DFT results

RhNaF₆ (space group R-3, no. 148), biaxially strained by +1% in the (0001) plane / DFT-HSE06 / largest spin moment on one atom 1.364 μB